## bare Pt(111) slab, reaction MoCl5 → MoCl4* + Cl* at a full inhibitor layer of 3-hexyne (bound by hexyne → C6H9* + ½ H2; 3.0 per nm²), less one molecule per cell,, 1.67 nm² cell
optB88-vdW//r²SCAN+rVV10 results
remark: not checked against measurements; an unconfirmed saddle
transition-state energy relative to the separated reactants: -1.03 eV
ΔE‡ (from the adsorbed state): 0.74 eV
ΔE_TS, inhibited minus uninhibited surface, each at its best site: 1.32 eV